[r²SCAN+rVV10] Cd atom adsorbed on free-standing defective graphene with a tetravacancy, one C and its first-neighbour shell being absent, at the top of the penetration barrier (remark: the saddle is unconfirmed): normal distance to the central plane of the 2D layer = 0.84 Å, net atomic charge of Cd from Bader analysis = 0.99 e, Hirshfeld spin moment of Cd = 0.09 Bohr magnetons, net magnetic moment (spin) = 0 Bohr magnetons, nearest-neighbour Cd–C distance = 2.21 Å, deformation energy, E_def, of the 2D sheet = 1.91 eV
[r²SCAN+rVV10] one Ir atom on free-standing pristine monolayer 1H-WSe₂, at 6% biaxial tension, at the top of the penetration barrier: normal distance to the central plane of the 2D layer = 0.63 Å, net atomic charge of Ir from Bader analysis = -0.30 e, Hirshfeld spin moment of Ir = 0.04 Bohr magnetons, net magnetic moment (spin) = 1 Bohr magnetons, nearest-neighbour Ir–W distance = 2.38 Å, nearest-neighbour Ir–Se distance = 2.47 Å
[r²SCAN+rVV10] single Ir adatom on free-standing monolayer h-BN with one B monovacancy under 2% biaxial tensile strain, at the top of the penetration barrier: normal distance to the central plane of the 2D layer = 0.01 Å, net atomic charge of Ir from Bader analysis = 0.91 e, Hirshfeld spin moment of Ir = 0.00 Bohr magnetons, net magnetic moment (spin) = 0 Bohr magnetons, nearest-neighbour Ir–N distance = 1.82 Å, deformation energy, E_def, of the 2D sheet = 0.71 eV
[r²SCAN+rVV10] lone cesium adatom on suspended monolayer graphene with a subnanometre pore of one missing C6 ring, its 6 rim atoms replaced by nitrogen, at its adsorption site (remark: this method missed its lab check): normal distance to the central plane of the 2D layer = 1.21 Å
[r²SCAN+rVV10] single Ga atom on unsupported 1H-phase WSe₂ monolayer with a pore left by removing one W and its full shell of six Se, at its adsorption site (remark: this method missed its lab check): normal distance to the central plane of the 2D layer = 0.00 Å
[r²SCAN+rVV10] single Zr adatom on freestanding graphene with a divacancy passivated by 4 H atoms, one per edge atom, at its adsorption site (remark: this method missed its lab check): normal distance to the central plane of the 2D layer = 1.08 Å
[r²SCAN+rVV10] one In atom on free-standing pristine hexagonal bilayer SiO2, at the transition state for passing through: normal distance to the central plane of the 2D layer = 1.43 Å, net atomic charge of In from Bader analysis = 0.15 e, Hirshfeld spin moment of In = 0.61 Bohr magnetons, net magnetic moment (spin) = 1 Bohr magnetons, nearest-neighbour In–O distance = 2.78 Å, nearest-neighbour In–Si distance = 3.10 Å
[r²SCAN+rVV10] one Ga atom on free-standing monolayer h-BN with a four-atom hole (one N and its three neighbours) whose 6 rim atoms are replaced by O, at the transition state for passing through: normal distance to the central plane of the 2D layer = 0.00 Å, net atomic charge of Ga from Bader analysis = 0.09 e, Hirshfeld spin moment of Ga = 0.73 Bohr magnetons, net magnetic moment (spin) = 1 Bohr magnetons, nearest-neighbour Ga–O distance = 2.58 Å, nearest-neighbour Ga–B distance = 2.96 Å
[r²SCAN+rVV10] one Pd atom on a free-standing h-BN monolayer with a four-atom vacancy (one N atom plus its three nearest neighbors removed), at the top of the penetration barrier (remark: the top is a crossing of two electronic states): normal distance to the central plane of the 2D layer = 0.00 Å, net atomic charge of Pd from Bader analysis = 0.84 e, Hirshfeld spin moment of Pd = 0.00 Bohr magnetons, net magnetic moment (spin) = 0 Bohr magnetons, nearest-neighbour Pd–N distance = 1.91 Å, deformation energy, E_def, of the 2D sheet = 1.11 eV
[r²SCAN+rVV10] one Ti atom on a free-standing trigonal-prismatic (1H) MoSe₂ monolayer lacking one Se atom in the upper face and the Se atom directly beneath it, at the top of the penetration barrier: normal distance to the central plane of the 2D layer = 0.68 Å, net atomic charge of Ti from Bader analysis = 1.33 e, Hirshfeld spin moment of Ti = 0.00 Bohr magnetons, net magnetic moment (spin) = 0 Bohr magnetons, nearest-neighbour Ti–Se distance = 2.31 Å, nearest-neighbour Ti–Mo distance = 2.32 Å
[r²SCAN+rVV10] single Sb atom on freestanding pristine monolayer HfSe₂ in the 1T phase, at its adsorption site (remark: this method missed its lab check): normal distance to the central plane of the 2D layer = 2.99 Å
[rev-vdW-DF2] one Li atom on a free-standing trigonal-prismatic (1H) TaS₂ monolayer lacking one S atom in the upper face and the S atom directly beneath it, at its adsorption site (remark: the same calculation in r2SCAN+rVV10 missed its lab check): normal distance to the central plane of the 2D layer = 2.70 Å
[rev-vdW-DF2] single cesium adatom on suspended monolayer NbS₂ (1H polytype) without defects, at its adsorption site (remark: the same calculation in r2SCAN+rVV10 missed its lab check): normal distance to the central plane of the 2D layer = 4.27 Å
[r²SCAN+rVV10] one Cd atom on a free-standing trigonal-prismatic (1H) WSe₂ monolayer lacking one Se atom in the upper face and the Se atom directly beneath it, at its adsorption site (remark: this method missed its lab check): normal distance to the central plane of the 2D layer = 3.78 Å
[r²SCAN+rVV10] Mo adatom on substrate-free graphene with a V_2 (divacancy) defect, at its adsorption site (remark: this method missed its lab check): normal distance to the central plane of the 2D layer = 0.95 Å
[r²SCAN+rVV10] one Bi atom on free-standing single-layer h-BN with a tetravacancy (one N and its three neighbours) having 6 H-terminated rim atoms, one H each, at its adsorption site (remark: this method missed its lab check): normal distance to the central plane of the 2D layer = 3.30 Å
[r²SCAN+rVV10] one Pt atom on free-standing monolayer 1H-MoS2 with three empty S columns about one ring, at the transition state for passing through: normal distance to the central plane of the 2D layer = 0.22 Å, net atomic charge of Pt from Bader analysis = -0.86 e, Hirshfeld spin moment of Pt = 0.04 Bohr magnetons, net magnetic moment (spin) = 0 Bohr magnetons, nearest-neighbour Pt–Mo distance = 2.34 Å, deformation energy, E_def, of the 2D sheet = 1.73 eV
[r²SCAN+rVV10] one In atom on free-standing single-layer h-BN with a tetravacancy (one N and its three neighbours) having 6 H-terminated rim atoms, one H each, at its adsorption site (remark: this method missed its lab check): normal distance to the central plane of the 2D layer = 2.82 Å
[r²SCAN+rVV10] free-standing monolayer 1H-MoS₂ with a 21.8°, S-S-bonded 5-7 tilt boundary and one adsorbed Ni atom, at its energetically most favourable site: normal distance to the central plane of the 2D layer = 0.00 Å, net atomic charge of Ni from Bader analysis = 0.29 e, nearest-neighbour Ni–S distance = 2.15 Å, nearest-neighbour Ni–Mo distance = 2.66 Å
[r²SCAN+rVV10] single W atom on free-standing graphene with a 3-atom vacancy cluster (trivacancy), at its adsorption site (remark: this method missed its lab check): normal distance to the central plane of the 2D layer = 0.35 Å
[r²SCAN+rVV10] Rh adatom on free-standing graphene with a 21.8° tilt grain boundary of pentagon-heptagon pairs, at the top of the penetration barrier: normal distance to the central plane of the 2D layer = 0.01 Å, net atomic charge of Rh from Bader analysis = 0.60 e, Hirshfeld spin moment of Rh = 0.34 Bohr magnetons, net magnetic moment (spin) = 1 Bohr magnetons, nearest-neighbour Rh–C distance = 1.83 Å, deformation energy, E_def, of the 2D sheet = 10.14 eV
[r²SCAN+rVV10] atomic argon (one atom) on free-standing pristine ML 1H-MoS₂, at the top of the permeation barrier: d_⊥ from the sheet midplane = 0.01 Å, net atomic charge of Ar from Bader analysis = -0.13 e, smallest separation between the guest argon and any molybdenum atom of the host sheet = 2.24 Å, guest-induced pore widening (mean lateral shift of the nearest atoms away from the guest) = 0.40 Å, maximum displacement d_max of any atom in the sheet = 0.40 Å, membrane deformation energy = 5.33 eV
[r²SCAN+rVV10] single Ga atom on freestanding pristine monolayer HfSe₂ in the 1T phase, at its adsorption site (remark: this method missed its lab check): normal distance to the central plane of the 2D layer = 3.30 Å
[r²SCAN+rVV10] Zn adatom on free-standing graphene with a 21.8° tilt grain boundary of pentagon-heptagon pairs, at its adsorption site (remark: this method missed its lab check): normal distance to the central plane of the 2D layer = 3.24 Å